First-principles data

| formula | symmetry | functional | average nearest-neighbor distance at the 6-coordinate Ge site [Å] |
|---|---|---|---|
| Ge₆S₃Se₄Sn | Cm | DFT-PBEsol | 2.779 |
| ordered Ge₀.₂₅Si₀.₇₅O₂ | P2/m | DFT-r2SCAN | 1.865 |
| ordered GeS₀.₇₅Te₀.₂₅ | C2/c | DFT-PBEsol | 2.780 |
| Cl₄GeRb₂ | C2/m | DFT-r2SCAN | 2.700 |
| Ge₃Se₂Sn₂Te₃ | C2/m | DFT-PBEsol | 2.913 |
| ordered GeS₀.₈Se₁.₂ | C2/m | r2SCAN+D3(BJ) | 2.493 |
| Bi₅GeS₅ | C2/m | DFT-r2SCAN | 2.883 |
| Ge₃O₈Pb₂ | C2/m | DFT-r2SCAN | 1.912 |
| GeMgO₄Zn | Cm | DFT-r2SCAN | 1.932 |
| Ge5SnSTeSe4 | Cm | DFT-PBEsol | 2.835 |
| GeHgTe₄Zn₂ | C2/m | DFT-r2SCAN | 2.967 |
| GeHf₂O₈Si | P2/m | DFT-r2SCAN | 1.921 |